Task: estimate the PET-OMat-S (machine-learned potential) result for the (11$\bar{2}$0) surface of Ag$_2$Th (space group No. 191) (9.6 Å film).
Answer: surface energy 1.1 J/m2

Task: estimate the GGA-PBE result for the (100) surface of InGaAl2N4 (space group I-4) (6.8 Å film) (remark: doubtful: it includes the strain energy of another functional's geometry).
Answer: surface energy 2.5 J/m2

Q: What does GGA-PBEsol give for the (110) surface of AgTi$_2$Zn (space group No. 123) (6.0 Å film)?
A: The surface energy is 1.8 J/m2.

Q: What does r²SCAN give for the (010) surface of AsNbPTa (space group No. 7) (14.3 Å film)?
A: The surface energy is 2.0 J/m2.